First-principles data

formula  space group  method  result
Ni6RuPt  P4/mmm  DFT (r2SCAN)  L* 87; a* -1; yellowness (b*) 1; chroma C* 2
BaSr2In2Sb4 (barium strontium indium antimonide)  C2/m  r2SCAN+rVV10  stiffness matrix element C46 -2.5 GPa